First-principles data

[r²SCAN] YNi2Al2 [I4/mmm], neutral Al interstitial, 30-atom cell: density of states within about 0.4 eV of the Fermi energy = 0.618 states/eV per atom
[r²SCAN+SOC] BaRh2Zn [R-3m], Ag substituting for Rh, 6.25% Ag: density of states within about 0.4 eV of the Fermi energy = 0.583 states/eV per atom
[OFR2] Fe4 Os1 Ru3 Sn4 Zr4 [P-43m]: density of states within about 0.4 eV of the Fermi energy = 0.323 states/eV per atom
[r²SCAN+rVV10] MgLaRu2Ge2 [P4mm], Cu substituting for Ru, 1 in 8: density of states within about 0.4 eV of the Fermi energy = 0.489 states/eV per atom
[HSE06] Fe3 Pd13 [Amm2], Pd-site Cu (site 3 of 7), 1 out of 26: density of states within about 0.4 eV of the Fermi energy = 0.414 states/eV per atom, spin polarization near EF = -49.47 %, largest single-site spin moment (m_max) = 3.829 Bohr magnetons
[r²SCAN] C1 Fe2 Mn1 Sc1 [P4/mmm], C-site Si, 1 out of 8: density of states within about 0.4 eV of the Fermi energy = 0.692 states/eV per atom, spin polarization near EF = -39.04 %, M_tot per cell = 37.55 Bohr magnetons, largest single-site spin moment (m_max) = 3.392 Bohr magnetons
[r²SCAN+SOC] Au1 Ga3 Mg3 Pd2 [P-62m] (remark: doubtful): density of states within about 0.4 eV of the Fermi energy = 0.287 states/eV per atom
[vdW-DF2] Ca1 Ni8 [I4/mmm], neutral H in an interstitial position, supercell size: 27 atoms: density of states within about 0.4 eV of the Fermi energy = 1.542 states/eV per atom, spin polarization near EF = -42.12 %, M_tot per cell = 9.203 Bohr magnetons, largest single-site spin moment (m_max) = 0.472 Bohr magnetons
[PBEsol] nickel diphosphide [Pnnm]: density of states within about 0.4 eV of the Fermi energy = 0.245 states/eV per atom
[mBEEF] As1 Ti2 [Pnma]: density of states within about 0.4 eV of the Fermi energy = 0.777 states/eV per atom
[HSE06] Y2TiPd9 [P4/mmm]: density of states within about 0.4 eV of the Fermi energy = 0.251 states/eV per atom
[TM] Ge1 Pt3 Sc4 [Pmm2] (remark: doubtful: the cell isn't fully relaxed): density of states within about 0.4 eV of the Fermi energy = 0.664 states/eV per atom
[r²SCAN] MoPd12Au3 [P4/mmm], neutral Au-on-Pd antisite (site 4 of 5), 32-atom cell: density of states within about 0.4 eV of the Fermi energy = 0.988 states/eV per atom
[optB88-vdW] C3 Si2 Ta1 [Cm], Ta-site Hf (site 2 of 2), 1 out of 6: density of states within about 0.4 eV of the Fermi energy = 0.244 states/eV per atom
[optB86b-vdW] In3 Te4 [R-3m], Te-site I (3-fold site), 1 out of 16: density of states within about 0.4 eV of the Fermi energy = 0.261 states/eV per atom
[r²SCAN+rVV10] Al7 Nb6 [R-3m]: density of states within about 0.4 eV of the Fermi energy = 0.565 states/eV per atom